Relaxed structures from a DFT study of Si on Hf's site in HfZrO4 (P-1)

They can include metastable forms and reference structures, such as a clean host or a free molecule. Learned potentials proposed many of the starting structures, and made any amorphous part.

A periodic cell (Hf11O48SiZr12, charge +2), relaxed in r2SCAN with forces of up to 0.41 eV/Å left:
72
Lattice="-6.0065 5.1987 -5.2178 -6.0416 -5.2094 -5.2139 -3.3502 0.0228 10.493" pbc="T T T"
O -8.583 -0.932 -7.049
Zr -10.259 0.181 -6.646
Hf -7.338 -2.319 -6.29
Hf -7.371 2.782 -6.252
O -9.035 1.676 -5.953
O -10.908 -1.333 -5.276
O -6.243 1.373 -5.052
O -11.358 1.243 -5.026
O -5.835 -3.779 -4.947
O -8.145 -1.733 -4.438
O -8.156 3.556 -4.441
Hf -9.795 -2.862 -4.087
Hf -9.793 2.388 -4.085
Si -4.714 -3.021 -3.842
Zr -6.88 -0.261 -3.736
Zr -11.919 -0.273 -3.65
O -8.589 0.893 -3.374
O -5.287 -1.668 -2.904
O -10.441 -1.369 -2.676
O -5.34 3.787 -2.664
O -5.832 -3.944 -2.403
O -10.905 1.343 -2.441
O -5.766 1.259 -2.438
O -2.552 -1.019 -1.951
O -7.582 -0.932 -1.811
O -7.671 4.248 -1.785
O -12.73 -0.772 -1.687
Zr -9.306 0.232 -1.477
Zr -4.188 0.182 -1.484
Zr -14.531 0.106 -1.39
Hf -6.471 -2.44 -1.053
Hf -6.439 2.784 -1.038
O -2.924 1.584 -0.728
O -8.16 1.737 -0.72
O -8.133 -3.572 -0.623
O -10.009 -1.253 -0.068
O -4.91 -1.307 -0.147
O -10.529 1.303 0.144
O -5.327 1.283 0.161
O -7.234 -1.678 0.824
O -7.259 3.596 0.84
O -12.364 -1.686 0.864
Hf -8.959 -2.671 1.141
Hf -8.942 2.405 1.134
Zr -11.2 -0.16 1.564
Zr -6.029 -0.189 1.554
Zr -0.882 -0.224 1.61
O -7.75 0.943 1.829
O -2.543 0.942 1.931
O -12.998 0.95 1.913
O -7.598 -4.118 1.995
O -9.631 -1.284 2.506
O -4.445 -1.341 2.527
O -9.478 3.921 2.589
O -10.068 -3.884 2.809
O -10.085 1.418 2.769
O -4.893 1.369 2.79
O -7.511 -3.298 3.253
O -6.705 -0.746 3.491
Zr -3.356 0.223 3.771
Zr -8.465 0.295 3.762
Hf -5.647 -2.388 4.129
Hf -5.551 2.833 4.202
O -7.296 1.836 4.469
O -9.318 -1.064 5.037
O -4.221 -1.253 5.234
O -9.169 3.992 5.234
O -4.461 1.356 5.41
O -6.906 -2.274 5.681
Hf -8.022 2.403 6.396
Zr -5.076 -0.097 6.846
O -6.85 0.852 7.042

A periodic cell (Hf11O48SiZr12, charge +1, atomic moments summing to 0.9 μB), relaxed in r2SCAN with forces of up to 0.25 eV/Å left:
72
Lattice="-6.0065 5.1987 -5.2178 -6.0416 -5.2094 -5.2139 -3.3502 0.0228 10.493" pbc="T T T"
O -8.57 -0.871 -7.081
Zr -10.258 0.242 -6.678
Hf -7.335 -2.344 -6.3
Hf -7.34 2.811 -6.302
O -9.037 1.708 -5.981
O -10.93 -1.266 -5.311
O -6.239 1.262 -5.094
O -11.355 1.301 -5.016
O -6.079 -3.768 -4.883
O -8.138 -1.661 -4.481
O -8.109 3.507 -4.436
Hf -9.822 -2.795 -4.089
Hf -9.769 2.381 -4.091
Zr -6.855 -0.299 -3.703
Zr -12.055 -0.208 -3.654
O -8.592 0.884 -3.379
O -5.365 -1.83 -2.966
O -10.456 -1.341 -2.688
O -5.338 3.79 -2.718
O -5.789 1.258 -2.449
O -10.921 1.361 -2.422
O -6.05 -4.119 -2.201
O -7.576 -0.904 -1.812
O -2.521 -0.911 -1.821
O -7.671 4.275 -1.803
O -12.765 -0.844 -1.737
Zr -9.332 0.227 -1.488
Zr -4.169 0.256 -1.458
Zr -14.479 0.26 -1.408
Hf -6.482 -2.42 -1.051
Hf -6.445 2.81 -1.062
O -2.971 1.71 -0.752
O -8.21 -3.477 -0.714
O -8.156 1.724 -0.746
O -4.919 -1.262 -0.169
O -10.045 -1.245 -0.059
O -10.517 1.314 0.169
O -5.325 1.317 0.162
O -12.406 -1.651 0.843
O -7.244 -1.701 0.819
O -7.226 3.517 0.814
Hf -8.926 2.41 1.137
Hf -8.946 -2.8 1.159
Zr -11.195 -0.169 1.538
Zr -6.028 -0.211 1.524
Zr -0.876 -0.197 1.523
O -7.74 0.924 1.847
O -2.596 0.936 1.849
O -13.165 1.155 1.829
O -7.739 -4.254 1.913
O -9.619 -1.309 2.525
O -4.444 -1.334 2.491
O -9.556 3.875 2.536
O -10.08 1.372 2.772
O -4.92 1.377 2.784
O -10.073 -3.844 2.87
O -6.743 -0.859 3.435
Zr -3.361 0.245 3.738
Zr -8.452 0.254 3.743
Hf -5.577 -2.368 4.155
Hf -5.556 2.844 4.186
O -7.271 1.768 4.477
O -7.337 -3.364 4.551
O -9.027 -1.298 5.132
O -4.082 -1.264 5.146
O -9.147 3.983 5.154
O -4.484 1.308 5.427
Si -7.955 -2.704 6.122
O -6.49 -1.733 6.057
Hf -8.039 2.396 6.368
Zr -5.172 -0.238 6.785
O -6.853 0.911 7.093
